First-principles data

With DFT-r2SCAN, we obtain for VNiIr2 [P4/mmm] an ω_p of 4.89 eV, a square root of the mean-square Fermi velocity of 3.65 ×10⁵ m/s, a ρ_0 × λ of 8.58 ×10⁻¹⁶ Ω m², a smallest principal plasma frequency of 4.65 eV, a ħω_p (max) of 5.01 eV and a ρ_0λ along the best axis of 8.34 ×10⁻¹⁶ Ω m².

Calculations on CsNaN4 [I41/amd] with DFT-r2SCAN yield a reflectivity for light of wavelength 450 nm of 1 %, a reflectivity for light of wavelength 550 nm of 43 %, a reflectivity for light of wavelength 633 nm of 57 % and a reflectivity for light of wavelength 650 nm of 58 %.